Calculated properties

[r²SCAN+rVV10] bare anatase TiO2(001) surface, etch step *TiCl2 + HCl(g) → *TiCl2-Cl + H (on 1 O) (HCl splitting its H-Cl bond; once the site has reacted with 2 HCl), 1.28 nm^2 surface supercell (remark: the reference surface relaxed to a lower form; the surface is metastable, as it has a lower form): Bader charge of the reacting Ti atom at the transition state = 2.24 e, Bader charge of the reacting O atom at the transition state = -1.15 e, Bader charge of the reacting Cl atom at the transition state = -0.48 e, Bader charge of the reacting H atom at the transition state = 0.46 e